DFT results

compound	symmetry	system	method	remark	result	measured
MgSnSe2	P4/mmm	-	PBE	-	ΔEf -0.75 eV atom⁻¹	-
Y2InN3	I4/mmm	-	PBEsol	-	second-order elastic constant C33 312.6 GPa; second-order elastic constant C44 109.9 GPa	-
KLaCrO3	C2	+2.4% biaxial strain in the (001) plane, other dimensions held	CHGNet 0.3.0 (machine-learned potential)	-	elastic strain energy 10.23 meV/atom; average in-plane stress (tensile positive) 4.203 GPa	-
Hf2ZrMoN4	P4mm	at p = 6 GPa	PBE	-	cell volume per atom 11.2 Å3/atom	-
SbTaP2I2	P-6m2	at p = 0.5 GPa	PBE+D3(BJ)	-	density of states within about 0.2 eV of the Fermi energy 0.436 states/eV per atom	-
beta-HgS	F-43m	-	PBEsol	-	compression modulus 60 GPa	HgS (phase not stated): bulk modulus 68.6 GPa
Nb2CuAl	Pmmm	-1% (001) biaxial strain	PET-MAD-S 1.6 (machine-learned potential)	-	elastic strain energy 2.719 meV/atom; average in-plane stress (tensile positive) -2.566 GPa	-
NaBiZr2O6	R3	+1% (10-10) biaxial strain	r2SCAN	without LO-TO splitting	highest-frequency Γ mode without LO–TO splitting 768 cm^-1	-
SnSi3Ge4	P3m1	-	PBE	-	density of states within about 0.2 eV of the Fermi energy 0.091 states/eV per atom	-
CsGaF4	I-4m2	-	LDA	-	lowest optical-branch frequency at the BZ center (negative for an imaginary mode) -54.25 cm^-1	-
Zr2Nb3N5	R-3m	at 3 GPa	LDA	doubtful	density of states within about 0.2 eV of the Fermi energy 0.455 states/eV per atom	-
AgInAsI	R3m	-4.5% (11-20) biaxial strain	LDA	-	elastic strain energy 28.73 meV/atom; average in-plane stress (tensile positive) -3.350 GPa	-
Pt6GeAl	P4/mmm	at p = 1.5 GPa	PBEsol	-	cell volume per atom 14.7 Å3/atom	-
YSc2Ga2N5	Imm2	+0.8% uniaxial strain along [001]	r2SCAN+D3(BJ)	-	electron effective mass 0.36 m_e	-
SiGe	P-6m2	-1% (10-10) biaxial strain	MACE-MPA-0 (machine-learned potential)	-	elastic strain energy 2.325 meV/atom; average in-plane stress (tensile positive) -1.733 GPa	-
Mg3PAs	Pmm2	-	r2SCAN	-	electron effective mass 0.37 m_e	-